Crystal; Case; Method; Remark; Energy difference between final and initial states, E_f − Ei [eV]
C3≡Si• dangling bond near the Al₂O₃/4H-SiC(0001) interface; 0.9 Å into the 4H-SiC from interface 1, the Si face, (0001), of 4H-SiC against Al2O3, total charge -1, reaction: among the atoms of Si-H + H in a bond of the channel, a step that breaks C-H, Si-H, O-Al and Al-O and forms Si-C, Si-H, O-Al, Al-O, Al-H, Al-O, O-Al and Al-H; HISS; "one path at one site in one model; not checked against measurements"; -2.60
dangling bond on an N atom bonded to two Ga and one Al, near Si₃N₄/polar-Al₀.₂₅Ga₀.₇₅N interfaces; 0.8 Å into the Al0.25Ga0.75N from interface 2, the N face, (000-1), of Al0.25Ga0.75N against Si3N4, total charge 0, reaction: N-H + H′2 → N-H′ + HH′; DFT-HSE06; "one path at one site in one model; not checked against measurements"; 0.00
near-interface Si dangling bond (back bonds: 2 Si, 1 O) in HfO₂ on Si(001); 0.6 Å into the Si from interface 2, the lower (001) face of Si against HfO2, total charge 0, reaction: Si• + H2O → Si-OH + H; LC-ωPBE; "one path at one site in one model; the released atom ends up bonded, not free; an end point may not be fully relaxed; the path dips below its start; not checked against measurements"; -0.39
regular interfacial Si-N bond at polar 4H-SiC faces covered by nitrided SiO₂; 0.3 Å into the amorphous SiO2 from interface 1, the Si face, (0001), of 4H-SiC against nitrided SiO2, total charge 0, reaction: among the atoms of Si-N + HCl, a step that breaks Si-C and Cl-H and forms Si-Cl, Si-C and N-H; HISS; "one path at one site in one model; the reactants have a lower arrangement; not checked against measurements"; -1.46